{"formula": "α-quartz SiO2", "sg": "P3221", "case": "Ga on Si's site next to interstitial Cu", "xc": "HSE06", "association energy for Ga_Si^{0} + Cu_i^{+} → (Ga_Si–Cu_i)^{+} (positive if bound) [eV]": 2.82, "association energy for Ga_Si^{-} + Cu_i^{+} → (Ga_Si–Cu_i)^{0} (positive if bound) [eV]": 1.48}
{"formula": "cubic boron monoarsenide", "sg": "F-43m, No. 216", "case": "carbon atom occupying an arsenic lattice site complexed with a carbon atom occupying an arsenic lattice site (C_As–C_As)", "xc": "HSE06", "association energy for C_As^{-} + C_As^{-} + 2 h⁺ → (C_As–C_As)^{0} (positive if bound) [eV]": 0.03, "association energy for C_As^{-} + C_As^{-} → (C_As–C_As)^{2-} (positive if bound) [eV]": -0.73}
{"formula": "h-BN", "sg": "P63/mmc", "case": "C on N's site next to interstitial H", "xc": "HSE06", "association energy for Fermi level at the valence band maximum (positive if bound) [eV]": 0.50, "association energy for Fermi level in the middle of the gap (positive if bound) [eV]": 3.00, "association energy for neutral defects (positive if bound) [eV]": 4.18}
{"formula": "monoclinic zirconium(IV) oxide", "sg": "P21/c, No. 14", "case": "tantalum atom occupying a zirconium lattice site complexed with a vacant zirconium site (Ta_Zr–Va_Zr)", "xc": "PBE0", "remark": "v_Zr can rearrange into a lower defect", "association energy for Ta_Zr^{+} + Va_Zr^{4-} → (Ta_Zr–Va_Zr)^{3-} (positive if bound) [eV]": 1.04}
{"formula": "baddeleyite-type hafnium(IV) oxide", "case": "sulfur atom occupying an oxygen lattice site complexed with a sulfur atom occupying an oxygen lattice site (S_O–S_O)", "xc": "PBE0", "remark": "S_O–S_O(+6) may not be converged; the host may rearrange around S_O–S_O(+6); a level of S_O–S_O may be missing", "association energy for S_O^{2+} + S_O^{4+} → (S_O–S_O)^{6+} (positive if bound) [eV]": -0.03}
{"formula": "β-gallium sesquioxide", "case": "magnesium atom occupying a gallium lattice site complexed with a sulfur atom occupying an oxygen lattice site (Mg_Ga–S_O)", "xc": "HSE06", "remark": "Mg_Ga–S_O(+5) has rearranged away from the named sites; Mg_Ga–S_O(+5) may not be converged; S_O(+4) may not be converged; the host may rearrange around S_O(+4)", "association energy for Fermi level at the host's own trapped hole's level (positive if bound) [eV]": 3.49}
{"formula": "gallium mononitride (GaN)", "case": "phosphorus atom occupying a nitrogen lattice site complexed with a silicon atom occupying a gallium lattice site (P_N–Si_Ga)", "xc": "HSE06", "association energy for P_N^{0} + Si_Ga^{+} → (P_N–Si_Ga)^{+} (positive if bound) [eV]": -0.04}
{"formula": "indium gallium zinc oxide (InGaZnO4)", "sg": "P2/m, No. 10", "case": "gallium–oxygen divacancy (Va_Ga–Va_O), atomically ordered alloy", "xc": "HSE06", "remark": "the host may rearrange around v_Ga–v_O(+2); a lower state of v_Ga–v_O(+2) may be missing; the host may rearrange around v_Ga(0); v_Ga can rearrange into a lower defect", "association energy for Fermi level at the valence band maximum (positive if bound) [eV]": 1.34}
{"formula": "sapphire (aluminum(III) oxide)", "case": "vacant oxygen site complexed with hydrogen in an interstitial position (Va_O–H_i)", "xc": "HSE06", "remark": "the atom fills the vacancy", "association energy for Fermi level in the middle of the gap (positive if bound) [eV]": 3.43}
{"formula": "elemental silicon (Si)", "case": "substitutional bismuth impurity complexed with a substitutional zinc impurity (Bi_Si–Zn_Si)", "xc": "HSE06", "association energy for Fermi level at the valence band maximum (positive if bound) [eV]": 0.66, "association energy for Fermi level in the middle of the gap (positive if bound) [eV]": 1.27, "association energy for Fermi level at the conduction band minimum (positive if bound) [eV]": 1.28, "association energy for neutral defects (positive if bound) [eV]": 1.77}
{"formula": "3C-carborundum", "sg": "F-43m, No. 216", "case": "aluminum atom occupying a silicon lattice site complexed with a vacant silicon site (Al_Si–Va_Si)", "xc": "HSE06", "remark": "Al_Si–v_Si(0) can rearrange into a lower defect; Al_Si–v_Si can rearrange into a lower defect; Al_Si(0) may not be converged; v_Si can rearrange into a lower defect", "association energy for neutral defects (positive if bound) [eV]": 0.34}
{"formula": "zinc monoxide (ZnO)", "case": "silver atom occupying a zinc lattice site complexed with a gallium atom occupying a zinc lattice site (Ag_Zn–Ga_Zn)", "xc": "HSE06", "association energy for Fermi level at the valence band maximum (positive if bound) [eV]": -0.08, "association energy for Fermi level in the middle of the gap (positive if bound) [eV]": 0.56, "association energy for Fermi level at the conduction band minimum (positive if bound) [eV]": 0.56, "association energy for neutral defects (positive if bound) [eV]": 1.95}